Simulation summary

* tetragonal ZrTiPd14 (space group P4/mmm), neutral Ti-on-Pd antisite (site 3 of 5), simulation box of 32 atoms: HISS density of states N(E) averaged over approximately E_F ± 0.4 eV 0.402 states/eV per atom